Computed values

[r2SCAN with semicore states] amorphous InGaZnO4 (cooled at 270 K/ps), O atom (bonded to 2 In and 2 Zn at 1.96 to 2.20 Å), defect-free, quenched sample 6 (remark: such values missed their lab check; a learned potential made the glass): C_Q(¹⁷O) = 3.43 MHz